First-principles data

DFT (PBEsol) predicts that WZ gallium monoarsenide has a Hill-averaged shear modulus GH of 42.61 GPa, an aggregate Young's modulus Y (VRH) of 106.1 GPa, an elastic tensor component C11 of 132.4 GPa, an elastic tensor component C12 of 44.96 GPa and an elastic tensor component C13 of 29.01 GPa. In the lab, GaAs (F-43m) shows a shear modulus of 47 GPa (polycrystal, 298 K). In the lab, GaAs (zincblende, F-43m) shows a Young's modulus of 120 GPa.